[r²SCAN+rVV10] RbCrTe2 (R3m): mean Cr spin moment together with the spin it induces in its surroundings = 3 μB
[r²SCAN+U] SrNiRuO6 (C2): mean Ru spin moment together with the spin it induces in its surroundings = 2 μB
[r²SCAN] FeNbO4 (C2/m): mean Fe spin moment together with the spin it induces in its surroundings = 4.84 μB
[r²SCAN+U+rVV10] Ga2VBr2Cl6 (P-3): mean V spin moment together with the spin it induces in its surroundings = 3 μB
[r²SCAN] SrLaMg2Co (P4/mmm): mean Co spin moment together with the spin it induces in its surroundings = 0.46 μB
[r²SCAN] Li8TaO6 (P-1): mean Ta spin moment together with the spin it induces in its surroundings = 1 μB
[r²SCAN] Rb2K4Co2O5 (P42/mnm): mean Co spin moment together with the spin it induces in its surroundings = 2.88 μB
[r²SCAN] Bi4CoFe3O12 (P1): mean Co spin moment together with the spin it induces in its surroundings = 3.65 μB